Simulation summary

Task: estimate the r2SCAN+rVV10 result for CsKVS3 in C2/m.
Answer: electron effective mass m* along a direction tilted 16° from the reciprocal axis a* 1.6 mₑ, electron effective mass m_e* at 16° from c 4.2 mₑ and electron effective mass along [010] 6.9 mₑ

Q: What does r2SCAN+rVV10 give for AgTaBr6 in C2/m?
A: The conduction-band effective mass at 4° from [101] is 0.62 mₑ, the conduction-band effective mass at 6° from [10−1] is 1.4 mₑ and the electron effective mass along [010] is 3.7 mₑ.

Q: What does r2SCAN+U give for FePtInO6 in P42nm?
A: The electron mass m* in the basal (ab) plane is 1.8 mₑ and the electron effective mass m_e* along the c direction is 18 mₑ.

Q: What does r2SCAN+rVV10 give for C₁₄H₁₅ClN₄O in P-1?
A: The conduction-band effective mass at 8° from [011] is 6.2 mₑ, the electron effective mass m* along a direction tilted 18° from the reciprocal axis a* is 18 mₑ and the conduction-band effective mass at 15° from [1−11] is 36 mₑ.